gas-phase dissociative electron attachment e⁻ + TiMe3 → TiMe2⁻ + CH3 by CCSD(T)//ωB97X-D3(BJ) (remark: not checked against measurements) → thermochemical threshold at 0 K 2.23 eV
a-In–Ga–Zn–O with cation ratio In:Ga:Zn = 1:3:2, Ga atom (bonded to 4 O; 3.68 Å from the defect) at an O vacancy (charge +2; the missing O was bonded to 2 In, 1 Ga and 1 Zn; nearest metals In at 2.1 Å, Ga at 2.2 Å, Zn at 2.5 Å, Zn at 3.6 Å and In at 3.6 Å) by HSE06 on r2SCAN geometries (remark: such values missed their lab check; a learned potential made the glass) → C_Q(⁷¹Ga) 8.8 MHz
gaseous WO2(OEt)2, name: diethoxodioxotungsten by ωB97X-D3(BJ) → Hirshfeld charge on W 0.87 e, Hirshfeld charge of each terminal oxygen attached directly to the central tungsten -0.37 e, Hirshfeld charge on each ethoxo ligand -0.07 e
SiO2(101) (α-cristobalite, 4.9 single silanols/nm²), reaction O-H* + SiH3(NMe2) → O-SiH3* + HNMe2 (first ligand exchange), cell area 1.63 nm² by transition-state theory on r2SCAN+rVV10 (remark: this method missed its lab check on barriers) → log10 of the reaction rate per free site (s⁻¹) from the gas phase at 1 Torr and 100 °C 3.8, log10 of the reaction rate per free site (s⁻¹) from the gas phase at 1 Torr and 200 °C 3.0, log10 of the reaction rate per free site (s⁻¹) from the gas phase at 1 Torr and 300 °C 2.5, log10 of the reaction rate per free site (s⁻¹) from the gas phase at 1 Torr and 400 °C 2.1, base-10 log of the elementary-step rate constant, in s⁻¹, from the adsorbed initial state at 100 °C 6.2, base-10 log of the elementary-step rate constant, in s⁻¹, from the adsorbed initial state at 200 °C 7.3
amorphous In-Ga-Zn oxide (In:Ga:Zn = 2:1:2), In atom (bonded to 5 O; 3.54 Å from the defect) at an O vacancy (charge 0; the missing O was bonded to 2 In, 1 Ga and 1 Zn; nearest metals Zn at 1.5 Å, In at 1.9 Å, Ga at 2.5 Å, In at 2.6 Å and Zn at 3.1 Å) by r2SCAN (remark: not checked against measurements; a learned potential made the glass; with the core hole its sign may differ) → In 1s BE shift (initial state only) vs. mean In BE of the defect-free film 0.11 eV, initial-state In 1s core-level binding energy shift relative to the same atom in the defect-free structure 0.12 eV
aqueous conversion of [Ni(NO3)3(H2O)3]⁻ (octahedral, triplet, ligand bound by 3 O) to [Ni(NO3)3(H2O)]⁻ (octahedral, triplet, ligand bound by 5 O), balanced by liquid water; ligand, in any protonation state: nitrate by PBE0-D3(BJ)/SMD//B3LYP-D4 with no outer waters (remark: not checked against measurements) → standard ΔG at 25 °C 7.6 kJ mol⁻¹
uncovered (111) face of iridium, S atom (bonded to H and C, and to Ir of the surface) of intact adsorbed BuSH, 0.98 nm⁻² coverage by PBEsol ΔSCF on r2SCAN+rVV10 geometries (remark: not checked against measurements) → core-level S 2p3/2 binding-energy shift (relative to S bonded to H and C in gaseous BuSH, after adding the adsorbate-free surface's work function) 0.11 eV
monoclinic HfO2 (P21/c), N on the O site complexed with a missing O atom, 0 charge state, spin-1/2, at O sites with 4 and 3 Hf neighbors at average distances of 2.20 and 2.08 Å respectively, near-C1 symmetry by DD-PBE0 on HSE06 geometries → total net spin on hafnium atoms 0.66 electrons, total net spin on nitrogen atoms 0.06 electrons, total net spin on oxygen atoms 0.28 electrons
otherwise clean Si(001)-2x1 strained in plane by −1.5%, reaction BH2* → BH* + H* (decomposition of an adsorbed fragment; the group's H moves to a surface Si atom that is three or more bonds from its site, and its B atom bonds to a surface Si atom that is two bonds from its site) at the two atoms of one dimer (Si-BH2 and Si-H), 2.29 nm² supercell by r2SCAN+rVV10 (remark: the surface rearranged as it relaxed) → transition-state interatomic distance of the H–Si bond made in the reaction 1.66 Å, transition-state interatomic distance of the B–Si bond made in the reaction 3.60 Å, TS bond length of the B–H bond that is cleaved 1.91 Å, lower bound on the TS imaginary frequency 761 cm⁻¹
zinc-blende InP (F-43m), B in an interstitial position, defects of charge +1 at 1×10²⁰ cm⁻³, 300 K, single-mode relaxation time approximation, no scattering by free electrons or holes by HSE06 (partly with r2SCAN force constants) + T-matrix and Boltzmann transport (remark: the same calculation in r2SCAN missed its lab check on dopants that give free carriers; the defect's scattering is probably a little low) → phonon frequency at 50% cumulative lattice thermal conductivity 0.90 THz, phonon MFP at 50% thermal conductivity accumulation 590 nm
missing N atom near the interface of a SiO2 film on GaN(1-100), 6.2 Å into the GaN from interface 2, site bonded to 4 Ga by r2SCAN (remark: one site in one model; shallow levels aren't counted) → preferred charge state in the p-type limit (Fermi level at the GaN VBM) 1 e, stable charge state for the Fermi level at the GaN conduction band minimum 0.00 e
low-density amorphous InGaZnO4 (5.53 g/cm³), O atom (neighbours Ga at 1.81 Å (which has 3 O), In at 2.16 Å (5 O), In at 2.18 Å (6 O); 3.17 Å from the defect) at an O vacancy (charge +1; the missing O was bonded to 3 In and 1 Ga; nearest metals In at 1.8 Å, Ga at 2.0 Å, In at 2.5 Å, In at 2.6 Å and Zn at 3.2 Å) by r2SCAN (remark: a learned potential made the glass; this form is never the stable one in HSE06) → s-channel spin population in the atom's projector augmented-wave sphere 0.004 electrons, p-projected spin density integrated over the atomic PAW sphere 0.057 electrons
Br-loss channel forming WO2⁻ in DEA to gaseous WO2Br by CCSD(T)//ωB97X-D3(BJ) (remark: not checked against measurements; some of this molecule's thresholds have a large triples correction; includes a large, rough spin-orbit shift; spin-contaminated) → thermochemical threshold at 0 K 2.05 eV
the reaction C2H2* → CHC* + H* on Mo/N-terminated β-Mo2N(001) by harmonic transition-state theory on rev-vdW-DF2 (remark: this method missed its lab check on barriers) → log10(k_f/s⁻¹) at 200 °C 10.4, log10(k_f/s⁻¹) at 300 °C 10.9, log10(k_f/s⁻¹) at 400 °C 11.2, 300 °C reverse rate constant per site at unit coverages, log10(k/s⁻¹) 8.0, common logarithm of the reaction probability per molecule striking the surface from the gas at 300 °C 0.0
germanium-alloyed rutile TiO2 containing 1 Ge in place of Ti per 8 formula units, pseudomorphic (110) film on IrO2, Cm symmetry, referred to the ideal rutile axes with a ≤ b by PBEsol (remark: the same calculation in PBEsol on the r2SCAN+rVV10 structure missed its lab check; for one orientation of the dopants) → clamped-ion permittivity ε_∞,a 7.05, ε^∞_bb 7.05, ε_∞ along c 7.43
gas-phase reaction Si(NH2)4 → Si(NH2)3 + NH2 by ωB97M(2)//PBE0-D3(BJ) (remark: not checked against measurements) → BDE at 298 K 482.9 kJ mol⁻¹